DFT-r2SCAN run on monoclinic HfO₂, (S_O–Sc_Hf) defect complex, charge -1, on the O site with 3 Hf at 2.04 to 2.14 Å, atom: Hf with 6 O at 2.10 to 2.20 Å and 1 S at 2.37 Å, 2.4 Å from the defect finished: Hf Bader charge q (ground state) = 2.54 e, Δq_Bader(Hf) relative to the pristine bulk = -0.11 e